Simulation summary

| Formula | Case | Method | Remark | Electronic energy of the post-reaction complex with respect to the separated reactants [kJ mol⁻¹] |
|---|---|---|---|---|
| aqueous-phase scission of the silicon–nitrogen bond in Si(NH2)3-N(CH3)2 (a molecular model for SiCN) by the F⁻ ion | 3 further explicit waters, etchant at 1 mol/L, associative path | ωB97M-V/SMD//B3LYP-D4 | this method missed its lab check | -85.5 |
| aqueous cleavage of the Si-Si bond of SiH(OH)-SiH2 in the ring SiH(OH)(SiH2)3 (a cluster model of amorphous silicon) by OH⁻ | 3 further explicit waters, etchant at 1 mol/L, associative path | ωB97M-V/SMD//B3LYP-D4 | this method missed its lab check | -214.2 |